First-principles data

Compound; Symmetry; System; Method; Remark; Net magnetic moment [μB/atom]
MnNi6Ga; P4/mmm; -; LAK; -; 0.87
CsOsBr6; R-3m; at 4 GPa; DFT-LDA; doubtful: a missing or small moment may come from starting with too little spin, or none; 0.13
RhCo3; Imm2; -; HSE06 hybrid DFT; -; 1.69
intermetallic MnPd5; Cmmm, no. 65; -; WC; -; 0.79
B2 iron monoaluminide; -; ε_biax = +1.6% in the (111) plane; GGA-PBEsol; -; 0.35
intermetallic CoPtAl2; P21, no. 4; -; r2SCAN meta-GGA; -; 0.26
intermetallic Ta6VFe; Pmmm, no. 47; -; optPBE-vdW; -; 0.02
intermetallic Fe5Co2Ni; I4/mmm, no. 139; ε_biax = +1% in the (001) plane; GGA-PBEsol; -; 2.16
intermetallic TiCo6Al6; Immm, no. 71; -; GGA-PBEsol; -; 0.21
intermetallic CoSn; Pm-3m, no. 221; lattice fixed to that of CoAl; DFT-LDA; doubtful; 0.00
intermetallic Fe5GaAl2; P4/mmm, no. 123; -; OFR2; -; 0.84
intermetallic UCoSn5; P4/mmm, no. 123; -; HSEsol; -; 0.51